Q: What does r2SCAN give for Sc4CuAuC2 [P-6m2]?
A: The 400–700 nm absorption cross section per volume of a sphere in water in the small-particle limit is 12 μm²/μm³ and the 700–1350 nm absorption cross section per volume of a sphere in water in the small-particle limit is 7.0 μm²/μm³.

Task: estimate the r2SCAN+rVV10 result for EuBa3I8 [No. 139].
Answer: barycentre of the filled part of the I 5p band referenced to the valence band edge E_v -3.40 eV

Q: What does r2SCAN+rVV10 give for Np2AgRb3S6 [No. 12]?
A: The effective mass of electrons is 14.00 m₀.

Task: estimate the r2SCAN+rVV10 result for HgSnCl2 [R-3m].
Answer: effective mass of electrons 0.47 m₀

Q: What does r2SCAN give for CuPt6La2B [No. 166]?
A: The formation energy is -0.89 eV atom⁻¹.

Task: estimate the r2SCAN result for Pb2Rb2Ge2O7 [No. 164].
Answer: rubidium electric field gradient (V_zz) 1.75 ×10²¹ V/m², η_Q(Rb) 0.00, absolute value of the nuclear quadrupole coupling constant of rubidium 5.66 MHz, highest Rb NQR frequency 2.83 MHz, lead electric field gradient (V_zz) -36.4 ×10²¹ V/m² and η_Q(Pb) 0.00

Task: estimate the r2SCAN result for HoRu2P2 [I4/mmm].
Answer: L* 73, CIELAB a* 1, b* value 5 and C*_ab 5

Task: estimate the r2SCAN result for Al5Mn3 [No. 139].
Answer: Mn–Al nearest-neighbor distance 2.63 Å